Computed values

Task: estimate the TM result for the point defect Sn_Al (next to 7 Ag and 5 Al) in Ag₅Al₇ (space group P2/m) (substituted fraction x = 1/14).
Answer: density of states within about 0.4 eV of the Fermi level 0.331 states/eV per atom

Task: estimate the DFT-HSE06 result for the neutral point defect Vac_Si in ordered TiSi₀.₅Ge₁.₅ (space group C222) (36 atoms per supercell).
Answer: density of states within about 0.4 eV of the Fermi level 0.359 states/eV per atom

Q: What does DFT-r2SCAN give for a neutral Mo-on-Rh antisite (next to 4 Mo and 8 Rh) in MoRh2 (space group Cmcm) (36-atom cell)?
A: The density of states within about 0.4 eV of the Fermi level is 0.759 states/eV per atom.

Q: What does DFT-PBEsol give for Ir₄Pd₅ (space group I4/mmm)?
A: The density of states within about 0.4 eV of the Fermi level is 1.382 states/eV per atom.

Task: estimate the r2SCAN+D3(BJ) result for the point defect As_S (site 1 of 8) in TaW₂MoS₈ (space group Cm) (substituted fraction x = 1/32).
Answer: density of states within about 0.4 eV of the Fermi level 0.331 states/eV per atom

Q: What does HISS give for a neutral Ti vacancy in TiVN (space group P3m1) (27-atom cell)?
A: The density of states within about 0.4 eV of the Fermi level is 0.220 states/eV per atom.

Q: What does DFT-r2SCAN give for La₂BiTe (space group R3̄m)?
A: The density of states within about 0.4 eV of the Fermi level is 0.477 states/eV per atom.

Task: estimate the AM05+SOC result for the point defect Ti_Hf in HfPtNiZn (space group F4̄3m) (dopant: Ti, 25%).
Answer: density of states within about 0.4 eV of the Fermi level 0.623 states/eV per atom

Q: What does rVV10 give for Ta₅Pt₃ (space group Cmmm)?
A: The density of states within about 0.4 eV of the Fermi level is 0.774 states/eV per atom.

Task: estimate the DFT-r2SCAN result for Ca2Cu4SiAs3 (space group P-4m2).
Answer: density of states within about 0.4 eV of the Fermi level 0.270 states/eV per atom

Task: estimate the HISS result for the point defect Rb_Ba in BaLaZn₂Si₂ (space group P3̄m1) (dopant: Rb, 25%).
Answer: density of states within about 0.4 eV of the Fermi level 0.344 states/eV per atom

Task: estimate the HISS result for Rh.
Answer: density of states within about 0.4 eV of the Fermi level 0.855 states/eV per atom